{"compound": "molybdenum vacancy on Si-terminated C11b MoSi₂(112)", "system": "as-cleaved surface cell kept, top atoms shifted to the lowest minimum found", "method": "r²SCAN", "remark": "not checked against measurements; its lowest form is Si vacancy plus Mo vacancy plus Si adatom; a lower path may exist; a lower form of the defect may exist; may depend on the cell's size; uses lower magnetic states in which it wasn't relaxed; this form of the face wouldn't be stable in equilibrium", "Vineyard attempt frequency across [111̄] [THz]": 190, "modulus of the imaginary normal-mode frequency at the saddle-point configuration, across [111̄] [THz]": 1.9}
{"compound": "pristine (001) facet of C54-type TiSi₂", "system": "Zr atom (in C9H17N2Zr; bonded to 2 N and 5 C, and to 2 Si and Ti of the surface) of reacted ZrCp(NMe2)3 (split into C9H17N2Zr (on Si and Ti) and C2H6N (on Ti)), at a coverage of 0.64/nm²", "method": "RPBE ΔSCF on r2SCAN+rVV10 geometries", "remark": "not checked against measurements; the thin slab distorts; the surface is metastable, as it has a lower form; other products may be lower; less sure for a transition metal in a compound", "core-level Zr 3d5/2 binding-energy shift (relative to Zr bonded to 3 N and 5 C in gaseous ZrCp(NMe2)3, after adding the adsorbate-free surface's work function) [eV]": -1.61}
{"compound": "bare (111)-oriented nickel surface", "system": "ordered monolayer of the amine C10H6F17N (R-NH2 → RNH2*, R = 1H,1H,2H,2H-perfluorodecyl), grafting density 3.21 molecules/nm², 1 per simulation cell", "method": "rev-vdW-DF2", "remark": "this kind of calculation missed its lab check; such tilts were far too large", "chain tilt with respect to the substrate normal [deg]": 44}
{"compound": "amorphous mixed oxide of indium, gallium and zinc in the atomic proportions 2:3:1", "system": "O atom (neighbours Ga at 1.82 Å (which has 4 O), Ga at 1.87 Å (4 O), Ga at 2.00 Å (4 O); 2.47 Å from the defect) at an O vacancy holding one H (charge -1; as H on metal; the missing O was bonded to 1 In, 2 Ga and 1 Zn; nearest metals In at 1.6 Å, Ga at 2.0 Å, Ga at 2.1 Å, Zn at 2.7 Å and Ga at 3.5 Å)", "method": "LAK ΔSCF on r2SCAN geometries", "remark": "not checked against measurements; a learned potential made the glass; it may ionize in a larger cell; metals trap two of the electrons, and in HSE06 such forms are almost never as stable as charge +1; without the cell's charged background, about 0.2 eV higher per unit of positive charge", "EB(O 1s) − ⟨EB(O 1s, defect-free film)⟩ [eV]": 0.36}
{"compound": "one Cl atom replacing one O atom in amorphous In-Ga-Zn oxide (In:Ga:Zn atomic ratio 1:4:1)", "system": "EF = E_CBM, μ referenced to ½Cl₂ and ½O₂", "method": "DD-PBE0", "remark": "a learned potential made the glass; not checked against measurements; some of its traps are shallow in r2SCAN, and may ionise in a larger cell", "σ(E_f) over sites, q = -1 [eV]": 0.18}
{"compound": "theta-alumina", "system": "substitutional N on the O site complexed with substitutional N on the O site (NO–NO), charge +1, spin 1/2, on the O site with 3 Al at a mean 1.79 Å and the O site with 3 Al at a mean 1.79 Å, about C2h symmetry, nucleus: N with 1 N at 1.39 Å and 3 Al at 1.99 to 2.04 Å, part of the defect and with the most spin, mean of 2 alike", "method": "HSE", "remark": "this charge is never the stable one", "¹⁴N A-tensor eigenvalue of smallest magnitude [MHz]": -10.5, "¹⁴N principal hyperfine coupling constant (middle by magnitude) [MHz]": -11.2, "¹⁴N hyperfine A-tensor eigenvalue with the largest absolute value [MHz]": 53.2, "core-polarization correction to the ¹⁴N Fermi-contact hyperfine coupling [MHz]": -20.7}
{"compound": "zinc-blende gallium arsenide", "system": "substitutional Mg on the Ga site complexed with an interstitial H atom (Mg_Ga–Hᵢ), Cs geometry, charge q = 0", "method": "PBEsol at r2SCAN's lattice", "remark": "the cell may be too small", "H–As bond length at the defect (64-site supercell, single k-point) [Å]": 1.567, "Mg–H bond length at the defect (64-site supercell, single k-point) [Å]": 1.922}
{"compound": "Ta(110) bearing 3.3 terrace F per nm²", "system": "etch step *TaF2 + *F → TaF3(g) (the Ta is an adatom, and takes F from the terrace), A = 1.23 nm² per surface cell", "method": "RPBE//r2SCAN+rVV10", "remark": "not checked against measurements; a structure isn't fully relaxed", "overall barrier including desorption (largest rise from any state to a later one) [eV]": 3.02}